DFT results

## α-cristobalite SiO2(101) with 4.9 single silanols per nm², etch step (*O)3SiF + H2O(g) → (*O)2SiF(OH) + *OH (H2O breaking the Si-O back bond; biaxially strained by -2%), 1.57 nm² cell
r2SCAN+rVV10 results
remark: charges from the smooth valence density
Bader charge of the reacting Si atom at the transition state: 3.26 e
Bader charge of the reacting H atom at the transition state: 0.66 e